When the first transition state in the aqueous cleavage of the Si-P bond of Si(OH)3-PH2 (a cluster model of phosphorus-doped silicon) by HF2⁻ (3 further explicit waters, etchant at 1 mol/L, associative path; at this point: Si-F forms) is calculated with B3LYP-D4/C-PCM, the interatomic distance r(Si-P) for the bond to the departing group is 2.256 Å, the imag. freq. (abs. value) is 123 cm-1, the forming Si–F bond distance is 2.207 Å and the angle between the forming bond and the leaving-group bond is 80 deg.